DFT results

At the r2SCAN level, Nb<sub>2</sub>MoSi<sub>3</sub>Ge<sub>3</sub> (C2) shows a density of 7.203 g/cm³, a mean distance to the nearest neighbour of 2.598 Å, a lattice constant a of 4.816 Å, a lattice constant b of 8.425 Å, a lattice constant c of 6.635 Å and a β of the conventional cell of 90.01 °. At the r2SCAN level, Ga<sub>2</sub>Cu<sub>2</sub>La (P4/nmm) shows a bulk modulus of 93 GPa. According to PET-OMat-S (machine-learned potential), CoPtZrSi2 (F222) has a formation energy of -0.84 eV per atom. According to r2SCAN, ordered CoS<sub>0.25</sub>Se<sub>0.75</sub> (Pmn2<sub>1</sub>) has a density of states within about 0.4 eV of the Fermi level of 0.587 states/eV per atom. According to PBEsol, Al<sub>2</sub>InSb<sub>3</sub> (Imm2) has a formation energy of -0.10 eV per atom. At the PBEsol+DMFT level, Mn2TiS4 (Cm) shows a calculated band gap of 0.00 eV. According to PBEsol, VTe (Cmcm) (+2% biaxial strain in the (001) plane) has a largest spin moment on one atom of 1.761 μB, an energy relative to the unstrained cell of 4.926 meV/atom and a mean in-plane stress, positive in tension of 2.027 GPa. According to LDA (VWN), L10 AlTi (uniaxial [001] strain of +0.5%) has a density of states within about 0.2 eV of the Fermi level of 0.940 states/eV per atom and a mean Fermi velocity of 3.594 10⁵ m/s. At the r2SCAN level, Ir<sub>7</sub>CoPd<sub>4</sub> (C2) shows a magnetic moment of 0.27 μB per atom. According to r²SCAN+rVV10, Ir5Ni3 (I-4m2) has a density of states within about 0.2 eV of the Fermi level of 1.564 states/eV per atom. According to WC, In<sub>5</sub>N<sub>2</sub>As<sub>2</sub>Sb (Cm) has a density of states within about 0.2 eV of the Fermi level of 0.121 states/eV per atom. At the PBEsol level, NiRuSi (P4/nmm) (using the PtNiSi cell parameters) shows a density of states within about 0.2 eV of the Fermi level of 1.136 states/eV per atom, a spin polarisation near the Fermi level of -21.09 %, a shear modulus (Hill average) of 43.78 GPa, a Young's modulus (Hill average) of 122.3 GPa, an elastic constant C11 of 211.6 GPa and an elastic constant C12 of 204.6 GPa. According to r2SCAN, K3WO4F (P-43m) (remark: doubtful) has a hole mass (harmonic mean over directions) of 6.437 m_e. At the HSE06+D3 level, C<sub>6</sub>H<sub>14</sub>N<sub>4</sub>O<sub>6</sub> (P2<sub>1</sub>/c) (+4.5% equibiaxial strain in (100)) shows a calculated smallest direct gap of 4.786 eV, a hole mass (harmonic mean over directions) of 5.798 m_e, an energy relative to the unstrained cell of 1.775 meV/atom and a mean in-plane stress, positive in tension of 0.771 GPa. At the MACE-MPA-0+D3(BJ) (machine-learned potential) level, Na2BiSbO4 (C2) (remark: without LO-TO splitting) shows a highest zone-center phonon of 541 cm⁻¹. According to r2SCAN, VMnNaF<sub>6</sub> (P312) has a magnetic moment of 0.78 μB per atom. At the PBE+U level, Gd<sub>3</sub>Si<sub>2</sub>P<sub>4</sub> (C2/c) shows a formation energy of -0.74 eV per atom. At the MS-PBEl level, Al<sub>5</sub>LiIr<sub>6</sub> (Cmmm) (uniaxial [001] strain of +0.5%) shows a density of states within about 0.4 eV of the Fermi level of 0.205 states/eV per atom. According to r2SCAN, Ba<sub>5</sub>As<sub>3</sub> (P6<sub>3</sub>/mcm) (+4.5% equibiaxial strain in (0001)) has a lattice constant a of 9.937 Å, a lattice constant c of 7.385 Å, a density of 4.793 g/cm³, a mean distance to the nearest neighbour of 3.440 Å, a shortest distance from As to its first shell of neighbours of 3.386 Å and a longest distance from As to its first shell of neighbours of 3.602 Å. According to PBEsol, GaPd<sub>5</sub> (Pmmn) has an elastic Debye temperature of 252.6 K. According to r2SCAN, Cu<sub>2</sub>AgS<sub>2</sub>O<sub>10</sub> (C2/m) has a lattice constant a of 7.430 Å, a lattice constant b of 6.540 Å, a lattice constant c of 8.078 Å, a density of 4.236 g/cm³, a mean distance to the nearest neighbour of 1.565 Å and a β of the conventional cell of 113.5 °. At the HSE06+D3 level, TiW<sub>2</sub>S<sub>5</sub>Te (Cm) (-1% equibiaxial strain in (001)) shows a calculated band gap of 0.78 eV. At the MACE-MPA-0 (machine-learned potential) level, SnAg<sub>5</sub>Ca<sub>5</sub>Li (Imm2) shows a volume of 24.8 Å³ per atom. According to DD-PBE0, CdAsP (I212121) has a calculated band gap of 0.86 eV.